Computed values

Crystal & Space group & Case & Theory & Result \\
\hline
Y2VPO8 & I-4m2, No. 119 & S_O (next to 1 P), 1/24 substitution & DFT (r2SCAN) & lattice constant a 7.114 Å; lattice constant c 6.205 Å; mean distance from the doped site to its nearest neighbour 1.969 Å; change in volume per atom 3.222 % \\
intermetallic SrTiSn3 & P63/mmc, No. 194 & - & DFT (r2SCAN) & lattice constant a 6.941 Å; lattice constant c 6.361 Å; density 6.153 g/cm³; mean distance to the nearest neighbour 2.938 Å; shortest distance between two atoms 2.801 Å \\